Within PBEsol, a Ni₄Pt₃Co₂(1 0 0) slab (space group C2/m) (10.4 Å film) is found to have a near-Fermi-level density of states (DOS, window half-width ≈ 0.2 eV) of 1.263 states/eV per atom, a degree of spin polarisation around EF of -64.48 % and a maximum local spin moment of 2.036 μ_B. Within r2SCAN, AuCu3 (space group Pmmm) is found to have a near-Fermi-level density of states (DOS, window half-width ≈ 0.2 eV) of 0.280 states/eV per atom and an average Fermi velocity of 9.943 10⁵ m/s. Within PBEsol+SOC, a CoNdGe₂(0 0 1) slab (space group Cmcm) (4.1 Å film) is found to have a near-Fermi-level density of states (DOS, window half-width ≈ 0.2 eV) of 1.915 states/eV per atom, a maximum local spin moment of 3.121 μ_B and a magnitude of the largest atomic orbital magnetic moment of 2.301 μ_B. Sn₂AuPtSr (space group P4/nmm) was studied in BLYP (remark: doubtful), where its near-Fermi-level density of states (DOS, window half-width ≈ 0.2 eV) equals 0.399 states/eV per atom. Within vdW-DF2, a BiUTe(1 0 0) slab (space group P4/nmm) (6.5 Å film) is found to have a near-Fermi-level density of states (DOS, window half-width ≈ 0.2 eV) of 1.190 states/eV per atom, a degree of spin polarisation around EF of 78.43 % and a maximum local spin moment of 2.504 μ_B. a ZnScMg₂(1 1 0) slab (space group P4mm) (8.9 Å film) was studied in vdW-DF (remark: doubtful), where its near-Fermi-level density of states (DOS, window half-width ≈ 0.2 eV) equals 0.821 states/eV per atom. Ti5CuAl4 (space group P4/mmm) was studied in HSE06, where its near-Fermi-level density of states (DOS, window half-width ≈ 0.2 eV) equals 0.550 states/eV per atom. a PdY₂Ca(1 1 0) slab (space group P4/mmm) (7.5 Å film) was studied in r2SCAN, where its near-Fermi-level density of states (DOS, window half-width ≈ 0.2 eV) equals 0.906 states/eV per atom. Within r2SCAN, a ZnFe(1 0 1) slab (space group P4/mmm) (10.5 Å film) is found to have a near-Fermi-level density of states (DOS, window half-width ≈ 0.2 eV) of 0.538 states/eV per atom, a degree of spin polarisation around EF of -47.74 % and a maximum local spin moment of 2.786 μ_B. MoIr2Al (space group P4/mmm) was studied in WC, where its near-Fermi-level density of states (DOS, window half-width ≈ 0.2 eV) equals 0.313 states/eV per atom and its average Fermi velocity equals 6.633 10⁵ m/s. Within BLYP, an AlAg₅La₆(1 0 0) slab (space group Cmmm) (7.9 Å film) is found to have a near-Fermi-level density of states (DOS, window half-width ≈ 0.2 eV) of 1.232 states/eV per atom. A (100) thin film of In₈Zn (about 10 Å thick ({110} on the underlying cubic axes)) was studied in r2SCAN, where its near-Fermi-level density of states (DOS, window half-width ≈ 0.2 eV) equals 0.455 states/eV per atom.